Cs₂YAgF₆ in Fm3̄m; r2SCAN meta-GGA; effective mass of electrons: 0.54 m0